Simulation summary

| crystal | case | functional | remark | result |
|---|---|---|---|---|
| polar orthorhombic (Pca21) ZrO2 with Ba on 6.25% of the cation sites and compensating vacancies on 3.12% of the O sites | one Zr30Ba2O62 quasi-random supercell as a single-domain (001) film, equibiaxial strain of 0%, Voigt axes set with 1 on the long axis and 3 on the polarization vector counted from the fluorite structure | r2SCAN+rVV10 | not checked against measurements | piezoelectric constant e33 -1.71 C/m2; piezoelectric constant e31 -1.60 C/m2; piezoelectric constant e32 -2.30 C/m2; piezoelectric constant e15 -0.33 C/m2; piezoelectric constant e24 0.52 C/m2 |
| charge-compensated Y/Ti co-doped polar orthorhombic ZrO2 (Pca2_1) with Y on 6.25% and Ti on 3.12% of cation sites and vacancies on 1.56% of O sites | cell and ions relaxed to zero stress, single Zr29Y2TiO63 SQS cell, single-domain state, 1 along the long axis, 3 along P measured from the fluorite phase | r2SCAN+rVV10 | not checked against measurements; functionals disagree widely | piezoelectric constant e33 -1.46 C/m2 |
| polar o-HfO2 co-doped with cation-site Nb (3.12%) and anion-site N (1.56%) | cell and ions relaxed to zero stress, single Hf31NbO63N SQS cell, single-domain state, 1 along the long axis, 3 along P measured from the fluorite phase | r2SCAN meta-GGA | not checked against measurements | piezoelectric constant e33 -1.27 C/m2; piezoelectric constant e31 -2.03 C/m2; piezoelectric constant e32 -1.57 C/m2; piezoelectric constant e15 -0.34 C/m2; piezoelectric constant e24 0.68 C/m2 |
| polar Pca2₁ orthorhombic ZrO2 | film orientation (011), biaxial strain -3%, domain state: single, tensor axes: 1 = long axis, 3 = P direction from the fluorite reference | r2SCAN+rVV10 | not checked against measurements | piezoelectric constant e33 -2.23 C/m2; piezoelectric constant e31 -0.85 C/m2; piezoelectric constant e32 -1.75 C/m2; piezoelectric constant e15 0.01 C/m2; piezoelectric constant e24 0.96 C/m2 |
| wurtzite Al0.75Sc0.25N with B on 2.08% of the cation sites | stress-free, one quasi-random Al35Sc12BN48 cell, single domain | HSE06 hybrid DFT | not checked against measurements | piezoelectric constant e33 2.29 C/m2; piezoelectric constant e31 -0.71 C/m2; piezoelectric constant e15 -0.23 C/m2; effective e31 of a clamped film -1.94 C/m2 |
| polar orthorhombic (Pca21) Hf0.5Zr0.5O2 with Ca on 6.25% of the cation sites and compensating vacancies on 3.12% of the O sites | one Hf15Zr15Ca2O62 quasi-random supercell as a single-domain (001) film, equibiaxial strain of +2%, Voigt axes set with 1 on the long axis and 3 on the polarization vector counted from the fluorite structure | r2SCAN+rVV10 | not checked against measurements | piezoelectric constant e33 -1.75 C/m2; piezoelectric constant e31 -2.24 C/m2; piezoelectric constant e32 -1.82 C/m2; piezoelectric constant e15 -0.45 C/m2; piezoelectric constant e24 0.42 C/m2 |
| wurtzite Al0.75Sc0.25N with Mg on 8.33% of the cation sites and Si on 8.33% of the cation sites | stress-free, one quasi-random Al28Sc12Si4Mg4N48 cell, single domain | DFT-LDA | not checked against measurements | piezoelectric constant e33 2.52 C/m2; piezoelectric constant e31 -0.77 C/m2; piezoelectric constant e15 -0.31 C/m2; effective e31 of a clamped film -2.29 C/m2 |
| polar orthorhombic (Pca21) ZrO2 with Ba on 3.12% of the cation sites and compensating vacancies on 1.56% of the O sites | (111) film at -2% biaxial strain, one quasi-random Zr31BaO63 cell, single domain, axis 1 the long one and 3 along the polarization as counted from fluorite | r2SCAN meta-GGA | not checked against measurements | piezoelectric constant e33 -2.01 C/m2; piezoelectric constant e31 -1.49 C/m2; piezoelectric constant e32 -2.30 C/m2; piezoelectric constant e15 -0.21 C/m2; piezoelectric constant e24 0.70 C/m2 |
| B-substituted wurtzite GaN (8.33% cation-site substitution) | (0001) film, -2% epitaxial strain, one Ga44B4N48 SQS supercell, single-domain state | r2SCAN meta-GGA | not checked against measurements | piezoelectric constant e33 0.14 C/m2; piezoelectric constant e31 -0.57 C/m2; piezoelectric constant e15 -0.36 C/m2; effective e31 of a clamped film -0.60 C/m2 |
| wurtzite GaN with Li on 8.33% of the cation sites and Hf on 16.7% of the cation sites | stress-free, one quasi-random Ga36Hf8Li4N48 cell, single domain | HSE06 hybrid DFT | not checked against measurements | piezoelectric constant e33 1.54 C/m2; piezoelectric constant e31 -0.40 C/m2; piezoelectric constant e15 -0.26 C/m2; effective e31 of a clamped film -1.02 C/m2 |
| silicon-doped wurtzite Al0.75Sc0.25N (6.25% of the cation sites) with 2.08% compensating cation vacancies | (0001) film, +3% epitaxial strain, one Al32Sc12Si3N48 SQS supercell, single-domain state | r2SCAN meta-GGA | not checked against measurements; functionals disagree widely | piezoelectric constant e33 3.11 C/m2 |
| polar orthorhombic (Pca21) ZrO2 with La on 6.25% of the cation sites and compensating vacancies on 1.56% of the O sites | one Zr30La2O63 quasi-random supercell as a single-domain (001) film, equibiaxial strain of +1%, Voigt axes set with 1 on the long axis and 3 on the polarization vector counted from the fluorite structure | r2SCAN meta-GGA | not checked against measurements | piezoelectric constant e33 -1.80 C/m2; piezoelectric constant e31 -2.61 C/m2; piezoelectric constant e32 -2.06 C/m2; piezoelectric constant e15 -0.57 C/m2; piezoelectric constant e24 0.57 C/m2 |